First-principles data

near-interfacial O_i defect in an a-ZrO2/a-Al2O3 stack, depth of 5.3 Å in amorphous ZrO2 from interface 1, 3 Zr neighbor(s) in charge state +2, 3 Zr neighbor(s) in charge state -2 | HSE06 (remark: one site in one model; not converged with the cell's size; its depth differs with its charge; this method missed its lab check) | E(0/-2) − EV, with EV of amorphous ZrO2 2.06 eV | energy from the 0/-2 transition level up to the amorphous ZrO2 CBM 3.00 eV | E(0/-2) − EV, with EV of amorphous Al2O3 2.09 eV | energy from the 0/-2 transition level up to the amorphous Al2O3 CBM 3.35 eV